formula  symmetry  case  functional  remark  result  experiment
BW  C2/c  Ir(W), 1-in-14 replacement  DFT (PBEsol)  -  density of states within about 0.4 eV of the Fermi energy 0.389 states/eV per atom  -
ReO3-type CaF6Zr  -  (001) surface, film thickness 8.5 Å  HISS  -  CBM depth below vacuum 1.98 eV  -
AgAl  Pmmn  (001) surface, film thickness 9.4 Å  TM  doubtful: it includes the strain energy of another functional's geometry  surface energy γ 1.77 J/m2  -
AuIn5La  P4/mmm  Cd(In) (12-fold site), 1-in-20 replacement  SG4  doubtful: it includes the strain energy of another functional's geometry  substitution energy 0.10 eV  -
KO3Ta  R-3  (11-20) surface, film thickness 5.4 Å  TM  doubtful: it includes the strain energy of another functional's geometry  surface energy γ 0.61 J/m2  -
N2Zr3  R-3c  neutral Zr(i), in the zirconium-rich limit, using a cell of 30 atoms  LAK  doubtful: it includes the strain energy of another functional's geometry  formation energy 8.43 eV  -
MgB4  Pnma  copper dopant on a boron site (6-fold site), substituted fraction x = 1/32  TM  -  theoretical E_gap (HOMO-LUMO) 0.000 eV  -
AsNi2  Fm-3m  -  DFT (PBEsol)  -  lowest q = 0 optical phonon frequency ν_opt (minus sign if imaginary) 205.7 cm^-1  -
Cr8Mo  I4/mmm  (101) surface, film thickness 5.4 Å  DFT-LDA  doubtful: it includes the strain energy of another functional's geometry  surface energy γ 3.98 J/m2  -
F5KNaNbO  P4/nmm  (100) surface, film thickness 11.9 Å  DFT (PBEsol)  -  surface energy γ 0.23 J/m2  -
CS4Se3Y8  R-3m  neutral V(S) (site 2 of 2), 32-atom supercell, referenced to the pure elements  r2SCAN meta-GGA  -  formation energy 4.84 eV  -
Pb6S2Se3Te  P3m1  neutral Pb vacancy (site 6 of 6), 36-atom cell, from the pure elements  r2SCAN meta-GGA  -  formation energy 2.45 eV  -
InGa3N2As2  Pm  neutral In-on-As antisite (next to 3 Ga and 1 In), 32-atom cell  BEEF-vdW  -  density of states within about 0.4 eV of the Fermi energy 0.168 states/eV per atom  -
Al2SSi  I-42d  (110) surface, film thickness 15.7 Å  HISS  -  theoretical E_gap 1.40 eV  -
MgCu2-type Fe2Zr  -  -  DFT-LDA  -  density of states within about 0.4 eV of the Fermi energy 1.021 states/eV per atom; spin polarization around the Fermi energy -15.84 %; largest local magnetic moment (spin contribution) 1.766 Bohr magnetons  ordered moment = 1.56 μB (MgCu2 type, for Fe)
AgMgSr6  I4/mmm  -  r2SCAN meta-GGA  -  cell volume per atom 44.4 Å3/atom  -
CuPd3Y4  Pmm2  neutral Cu(Y) (next to 2 Cu and 5 Pd), 32-atom supercell, referenced to the pure elements  r2SCAN meta-GGA  -  formation energy 2.22 eV  -
BaSr3Sb2O  I4mm  (100) surface, 5.0 Å film  HSE06 hybrid DFT  -  CBM depth below vacuum 1.47 eV  -
HLaO  R-3m  (11-20) surface, film thickness 8.0 Å  HSE06 hybrid DFT  -  theoretical E_gap 3.69 eV  -
Ca2GeTe3  Immm  -  HSE06 hybrid DFT  -  unit-cell parameter a 4.424 Å; b lattice parameter 6.242 Å; c 13.34 Å; density ρ 4.830 g/cc; average nearest-neighbor distance ⟨d_NN⟩ 3.086 Å; Ge–neighbour distance averaged over the 6 closest atoms 3.073 Å  -
NbSi6TaW  Fmm2  neutral V(Si) (next to 3 Nb, 5 Si, 1 Ta and 1 W), 27-atom supercell, referenced to the pure elements  PET-OMAD-S (machine-learned potential)  -  formation energy 2.67 eV  -
Al2CuNiRu2  P4mm  neutral V(Ni), supercell size: 24 atoms  DFT (PBEsol)  -  density of states within about 0.4 eV of the Fermi energy 0.910 states/eV per atom  -
FeW3  Fm-3m  -  DFT (PBEsol)  -  elastic stiffness constant C11 412.8 GPa; elastic stiffness constant C12 229.1 GPa; elastic stiffness constant C44 139.6 GPa; VRH Poisson's ratio 0.321; longitudinal sound velocity v_l (polycrystalline) 5.089 km s⁻¹; transverse sound velocity v_t of the polycrystalline aggregate 2.613 km s⁻¹  -
Ga2La5  C2/c  -  DFT (PBEsol)  -  cell volume per atom 28.9 Å3/atom  -